Computed values

We ran PBEsol on a (010) film of Fe2CoPt3 (about 11 Å thick ({110} on the underlying tetragonal axes)) and found that its work function is 5.06 eV. When YbSi₃ (I4/mmm) is calculated with PBEsol, the density of states within about 0.4 eV of the Fermi level is 0.731 states/eV per atom. When neutral antisite Se on the Mo sublattice (Se_Mo) in MoVS₂Se₂ (P6̄m2) (24-site supercell, all Δμ = 0 relative to the elemental phases) is calculated with r2SCAN+D3(BJ), the formation energy is 5.72 eV. We ran HISS on CdSnS₂(112̄0) (P6₃mc) (film 10.2 angstroms in thickness) and found that its electron affinity is 3.54 eV. When Cu₂HfSSe₂ (C2/m) is calculated with PBEsol, the volume is 19.5 Å³ per atom. When the (001) facet of powellite (calcium molybdate) (film 8.5 angstroms in thickness) is calculated with PBEsol, the surface energy is 0.48 J/m². We ran PBEsol on Mn replacing Nb (Mn_Nb) in NbAu₂ (P6/mmm) (1 out of 9) (remark: doubtful) and found that its substitution energy is 1.21 eV. When TiCoNiCu (F4̄3m) is calculated with PBEsol, the density of states within about 0.4 eV of the Fermi level is 0.613 states/eV per atom. When Fe replacing Ni (Fe_Ni) in eta-carbide-type Ti₄Ni₂O (1 out of 8) is calculated with HSE06, the density of states within about 0.4 eV of the Fermi level is 0.362 states/eV per atom, the spin polarisation near the Fermi level is 14.65 %, the net spin moment of the cell is 9.361 μB and the largest spin moment on one atom is 2.820 μB. When Mn₂Co₃Al(010) (Cmmm) (film 11.9 angstroms in thickness) is calculated with HSE06, the density of states within about 0.2 eV of the Fermi level is 0.403 states/eV per atom, the spin polarisation near the Fermi level is -23.51 % and the largest spin moment on one atom is 3.911 μB. When HfZr₄BN₄ (Cm) is calculated with AM05 (remark: doubtful: it includes the strain energy of another functional's geometry), the energy of mixing from Hf5BN4 and Zr5BN4 in the I4/m structure is 0.252 meV/atom. We ran HSE06 on MgLaPd₄In₂(112̄0) (R3̄m) (film 6.8 angstroms in thickness) (remark: doubtful) and found that its density of states within about 0.2 eV of the Fermi level is 0.394 states/eV per atom.